Calculated properties

| Formula | Space group | Functional | Remark | Mixing energy relative to AlP and InP in the P63/mmc structure [meV/atom] |
|---|---|---|---|---|
| AlIn₅P₆ | P-31m | r²SCAN | doubtful: the cell and its end members may not have kept one structure | 35.78 |